Relaxed structures from a DFT study of a free-standing 0.43 nm thick (11-20) film of Al3Ir (P63/mmc); 2 atomic layers

They can include metastable forms, forms that only their symmetry keeps from distorting, and reference structures, such as a clean host or a free molecule. Many lattices were held, and may come from another functional.

A film (12 Al and 4 Ir atoms), relaxed in PBEsol:
16
Lattice="7.3947 0 0 0 7.7377 0 0 0 17.1" pbc="T T F"
Al 3.487 1.937 7.209
Al 3.924 5.837 7.222
Al 6.189 0.6 7.548
Al 6.173 3.273 7.489
Al 1.185 4.459 7.533
Al 1.185 7.144 7.536
Ir 6.338 5.803 7.743
Ir 1.06 1.935 7.775
Ir 4.744 1.932 9.341
Ir 2.629 5.805 9.315
Al 2.505 0.592 9.543
Al 2.502 3.28 9.555
Al 4.903 4.466 9.553
Al 4.901 7.138 9.585
Al 7.156 2.019 9.865
Al 0.2 5.773 9.874

A film (12 Al and 4 Ir atoms), relaxed in PBEsol:
16
Lattice="7.3947 0 0 0 7.7377 0 0 0 17.1" pbc="T T F"
Al 3.481 1.934 7.224
Al 3.914 5.803 7.224
Al 6.195 0.594 7.534
Al 6.195 3.275 7.534
Al 1.199 4.463 7.534
Al 1.199 7.143 7.534
Ir 1.059 1.934 7.764
Ir 6.336 5.803 7.764
Ir 4.756 1.934 9.336
Ir 2.639 5.803 9.336
Al 2.498 0.594 9.566
Al 2.498 3.275 9.566
Al 4.897 4.463 9.566
Al 4.897 7.143 9.566
Al 7.178 1.934 9.876
Al 0.216 5.803 9.876

A film (12 Al and 4 Ir atoms), relaxed in r2SCAN:
16
Lattice="7.3947 0 0 0 7.7377 0 0 0 17.1" pbc="T T F"
Al 3.493 1.934 7.238
Al 3.902 5.803 7.238
Al 6.205 0.596 7.544
Al 6.205 3.273 7.544
Al 1.189 4.464 7.544
Al 1.189 7.142 7.544
Ir 1.071 1.934 7.759
Ir 6.324 5.803 7.759
Ir 4.768 1.934 9.341
Ir 2.626 5.803 9.341
Al 2.508 0.596 9.556
Al 2.508 3.273 9.556
Al 4.887 4.464 9.556
Al 4.887 7.142 9.556
Al 7.19 1.934 9.862
Al 0.204 5.803 9.862
